crystal & space group & case & functional & result \\
\hline
Bi2Fe2O7 & C2/m, no. 12 & - & HSE06 hybrid DFT & magnetic moment 0.8 μB/atom \\
AsBaHMg & P4/nmm, no. 129 & - & HSE06 hybrid DFT & formation energy per atom -0.9 eV per atom \\
Mg3S2Se4Zn3 & Cm, no. 8 & under uniaxial strain of -1% in the [010] direction & WC & calculated lowest direct bandgap 1.964 eV \\
O8SiSnZn4 & F-43m, no. 216 & - & rigid-ion Morse (force field) & min. optical phonon freq. at Γ (imag. as negative) 113.3 cm^-1 \\
AlBiInSb & Pmm2, no. 25 & under biaxial strain of -1.6% in the (010) plane & DFT (PBEsol) & strain energy per atom 4.370 meV per atom; average in-plane normal stress (+ tensile, − compressive) -1.337 GPa \\
Cu4Sb2Sr & R-3m, no. 166 & - & DFT-LDA & cell volume per atom 18 Å^3/atom \\
Al4IrNi2Ru & Pmm2, no. 25 & - & HSEsol & calculated VBM–CBM gap 0.0 eV \\
K3Se4V & I-43m, no. 217 & at the lattice parameters of Tl3VSe4 & HSE06 hybrid DFT & calculated VBM–CBM gap 2.0 eV \\